DFT results

the gas-phase dissociation TiCp(OH)3⁻ → Ti(OH)3 + Cp⁻ | ωB97M-V//ωB97X-D3(BJ) (remark: not checked against measurements) | dissociation energy D_0 1.72 eV
bixbyite indium sesquioxide [Ia-3], lithium at an interstitial site, with the pure elements as reservoirs | rev-vdW-DF2 with HSE06 band edges (remark: a lower state may be missing; not checked against measurements) | defect formation energy at mid-gap -2.38 eV | thermodynamically stable charge state at E_F = E_VBM + E_g/2 1 e
electron-induced loss of a singly charged iodine cation from gas-phase SiBrI₃ leaving neutral SiBrI₂ and 2 free electrons | B2GP-PLYP-D3(BJ)//ωB97X-D3(BJ) (remark: not checked against measurements) | 0 K thermochemical threshold energy 13.11 eV
w-aluminum nitride, hydrogen at an interstitial site, charge +1, C3v symmetry | HSE06 at r²SCAN's lattice | d(H–N) at the defect 1.008 angstrom | H···N distance from the defect H atom to the nearest acceptor it points toward 2.56 angstrom